Task: estimate the MACE-MPA-0 (machine-learned potential) result for vacancy-ordered double perovskite cesium hexachloroplatinate(IV).
Answer: ΔHf -1.40 eV per atom

Task: estimate the PBEsol result for Ta3Nb3P4N2 in P1, No. 1.
Answer: mixing enthalpy with respect to C2 TaNbP2 and C2 TaNbN2 267.8 meV per atom

Q: What does PET-OMat-S (machine-learned potential) give for ordered CoGe0.25Si0.75 in Pm, No. 6?
A: The bulk modulus B0 is 175 GPa.

Task: estimate the PBEsol result for a substitutional nitrogen impurity at the oxygen site (site 3 of 4) in LaScSi2O7 in C2, No. 5 (14.3% N doping).
Answer: total spin moment per cell 1 μB and maximum site-projected spin moment 0.692 μB